Calculated properties

The N PKA in N4Si3 (β-Si3N4 structure, off the threefold axes, bonded to 3 Si, 182-atom cell at 0 K, kicked along [-0.28 -0.4 0.68 1], 27° from pointing at a bonded neighbour, on a line that passes 0.5 Å from the N atom 2.8 Å ahead) was studied in r2SCAN molecular dynamics (remark: not checked against measurements; from the kinematics of one head-on collision with a free atom), where its threshold H ion energy for any lasting displacement damage equals 104 eV, its threshold He ion energy for any lasting displacement damage equals 37.6 eV, its threshold B ion energy for any lasting displacement damage equals 26.4 eV, its threshold F ion energy for any lasting displacement damage equals 26.6 eV, its threshold Ar ion energy for any lasting displacement damage equals 33.8 eV and its threshold As ion energy for any lasting displacement damage equals 49.0 eV.
The N PKA in AlN (space group P63mc, hexagonal) (wurtzite structure, bonded to 4 Al, 192-atom cell at 0 K, kicked along [-0.79 -0.21 1 -0.34], 40° from pointing at a bonded neighbour, on a line that passes 1.2 Å from the Al atom 1.5 Å ahead) was studied in r2SCAN molecular dynamics (remark: not checked against measurements; from the kinematics of one head-on collision with a free atom), where its threshold H ion energy for any lasting displacement damage equals 113 eV, its threshold He ion energy for any lasting displacement damage equals 41.1 eV, its threshold B ion energy for any lasting displacement damage equals 28.9 eV, its threshold F ion energy for any lasting displacement damage equals 29.1 eV, its threshold Ar ion energy for any lasting displacement damage equals 36.9 eV and its threshold As ion energy for any lasting displacement damage equals 53.5 eV.
The Si PKA in ordered Si0.5Ge0.5 (space group F-43m, cubic) (bonded to 4 Ge, 144-atom cell at 0 K, kicked about 3° off [-1-1-1], 68° from pointing at a bonded neighbour, on a line that passes 2.1 Å from the Ge atom 4.1 Å ahead) was studied in r2SCAN molecular dynamics (remark: not checked against measurements; from the kinematics of one head-on collision with a free atom), where its threshold H ion energy for any lasting displacement damage equals 71.2 eV, its threshold He ion energy for any lasting displacement damage equals 21.8 eV, its threshold B ion energy for any lasting displacement damage equals 11.9 eV, its threshold F ion energy for any lasting displacement damage equals 9.89 eV, its threshold Ar ion energy for any lasting displacement damage equals 9.82 eV and its threshold As ion energy for any lasting displacement damage equals 12.0 eV.
Within r2SCAN molecular dynamics, the Si PKA in Si (space group Fd-3m, cubic) (bonded to 4 Si, 144-atom cell at 0 K, kicked along [-1 -0.32 -0.49], 54° from pointing at a bonded neighbour, on a line that passes 0.6 Å from the Si atom 4.5 Å ahead) (remark: not checked against measurements; may be too low, as the damage wasn't relaxed; from the kinematics of one head-on collision with a free atom) is found to have a threshold H ion energy for any lasting displacement damage of 112 eV, a threshold He ion energy for any lasting displacement damage of 34.3 eV, a threshold B ion energy for any lasting displacement damage of 18.7 eV, a threshold F ion energy for any lasting displacement damage of 15.6 eV, a threshold Ar ion energy for any lasting displacement damage of 15.5 eV and a threshold As ion energy for any lasting displacement damage of 18.9 eV.